Simulation summary

rev-vdW-DF2 gives one Pd atom filling a single Ni vacancy 3.3 Å beneath the Ni/Si-terminated (010) facet of NiSi (axis convention b < a < c) a height of Pd above the clean surface's top atoms of -3.28 Å, a displacement of Pd from the lattice site of 0.05 Å, a distance from Pd to the nearest Si of 2.36 Å, a distance from Pd to the nearest Ni of 2.68 Å, a Bader charge of Pd of -0.89 e and a largest displacement of a host atom of 0.14 Å.

rev-vdW-DF2 predicts that Pd_Si in WSi$_2$(112) (tetragonal phase, Si termination, depth 4.4 Å) has a height of Pd above the clean surface's top atoms of -4.32 Å, a displacement of Pd from the lattice site of 0.12 Å, a distance from Pd to the nearest Si of 2.53 Å, a distance from Pd to the nearest W of 2.67 Å, a Bader charge of Pd of -0.68 e and a largest displacement of a host atom of 0.37 Å.

rev-vdW-DF2 gives the Pd_Sc defect in the topmost plane of the Sc-terminated (010) surface of ScSi (unit-cell axes c < a < b) a height of Pd above the clean surface's top atoms of -0.42 Å, a displacement of Pd from the lattice site of 0.42 Å, a distance from Pd to the nearest Si of 2.59 Å, a distance from Pd to the nearest Sc of 2.93 Å, a Bader charge of Pd of -0.59 e and a largest displacement of a host atom of 0.06 Å.